Simulation summary

Ge₃SSeTe in P3m1, point defect Va_Se⁰, 24-atom cell, from the pure elements by GGA-PBEsol => defect formation energy 2.2 eV
ZnHgSeTe in P3m1, (11-20) facet, 12.9 Å film by PBEsol+D3(BJ) (remark: doubtful: it includes the strain energy of another functional's geometry) => surface energy 0.4 J/m2
In₃Au₂Sb in R3m, point defect Va_Au⁰ (next to 7 In and 1 Sb), under +2% of biaxial strain in the (0001) plane (on the ordered crystal's own axes), 24-atom cell by optB88-vdW (remark: doubtful) => density of states within about 0.4 eV of the Fermi level 0.371 states/eV per atom
indium bismuthide, (100)-oriented film, about 10 Å thick by PBEsol+D3(BJ) => work function 4.0 eV
CdSb in Pbca, (010) surface, 8.3 Å film by GGA-PBEsol => surface energy 0.4 J/m2
Ge₂SnSiO₈ in P1 by GGA-PBE => mean distance from Sn to its 4 nearest neighbours 1.963 Å
InScY₂N₄ in P4mm, (110) facet, 7.1 Å film by GGA-PBEsol => ionization energy 3.6 eV
MgRbBO₃ in P6₃/mmc, point defect Si_B, 1 in 6 by GGA-PBEsol => net spin moment of the cell 1 μB, largest spin moment on one atom 0.085 μB